r2SCAN with HSE06 band edges run on crystalline CdW/a-HfO₂ interface, with 7 interfacial O atoms per nm² (remark: a learned potential made the glass; doubtful) finished: hole Schottky barrier = 3.393 eV
r2SCAN with HSE06 band edges run on crystalline NbTiC₂/a-ZrO₂ interface (remark: a learned potential made the glass; doubtful) finished: hole Schottky barrier = 3.858 eV
r2SCAN with HSE06 band edges run on Al₃Sr/a-HfSiO₄ interface (remark: a learned potential made the glass; doubtful) finished: hole Schottky barrier = 5.025 eV
r2SCAN with HSE06 band edges run on BiRu on amorphous HfO2 (remark: a learned potential made the glass; doubtful) finished: hole Schottky barrier = 3.471 eV
r2SCAN with hybrid band edges run on 4H-SiC with an a-Mg₂Sc₂O₅ overlayer (remark: a learned potential made the glass) finished: valence band offset (barrier for holes) = 2.167 eV
r2SCAN with hybrid band edges run on 4H-SiC with an a-AlLuO₃ overlayer (remark: a learned potential made the glass) finished: valence band offset (barrier for holes) = 2.489 eV
r2SCAN with HSE06 band edges run on crystalline Ta/a-HfO₂ interface (remark: a learned potential made the glass; doubtful) finished: hole Schottky barrier = 4.16 eV
r2SCAN with HSE06 band edges run on crystalline Pt₃Ni/a-ZrO₂ interface (remark: a learned potential made the glass; doubtful) finished: hole Schottky barrier = 2.936 eV